DFT results

* orthorhombic Fe₅Al₆(011) [Immm]: DFT-r2SCAN surface energy γ 1.92 J/m2
* K4Cu2Te2S [Pbcn], (111) surface: DFT-r2SCAN surface energy γ 0.22 J/m2
* Zr2Fe3Ni [R-3m], (11-20) surface: DFT-r2SCAN surface energy γ 2.37 J/m2
* monoclinic CaHf₄N₆(001) [P2/m]: DFT-r2SCAN surface energy γ 0.98 J/m2
* tetragonal MnIn₂I₄(111) [I4̄2m]: r2SCAN+U+rVV10 surface energy γ 0.15 J/m2
* hexagonal LiSr₂CuAs₂(101̄2) [P6̄m2]: r2SCAN+rVV10 surface energy γ 0.92 J/m2
* LuIr2B2 [I4/mmm], (105) surface: DFT-PBEsol surface energy γ 2.21 J/m2
* rhombohedral Ba₂Gd₅Sb₃Te₄(011̄5) [R3̄m]: DFT-r2SCAN surface energy γ 0.72 J/m2
* monoclinic GdSb₈(BF₃)₂(BF₄)₅F₃₈(201) [Cm]: r2SCAN+rVV10 (remark: perhaps lowered by a distortion) surface energy γ 0.20 J/m2
* SrRuSi2 [Cmcm], (010) surface: DFT-r2SCAN surface energy γ 0.86 J/m2
* Mg4InGa7Te16 [P-4], (111) surface: DFT-r2SCAN (remark: may be polar) surface energy γ 0.40 J/m2
* rhombohedral BiSe(0001) [R3̄m]: r2SCAN+D4 surface energy γ 0.14 J/m2
* MgAl6SiAs8 [P-42m], (106) surface: DFT-r2SCAN surface energy γ 0.83 J/m2
* tetragonal Al₈Ge(100) [I4/mmm]: DFT-r2SCAN surface energy γ 0.91 J/m2
* monoclinic TaMo₅N₉(012) [Cm]: DFT-r2SCAN surface energy γ 2.01 J/m2
* rhombohedral NiHf₆Te₈(112̄3) [R3̄], no spin: DFT-r2SCAN surface energy γ 0.34 J/m2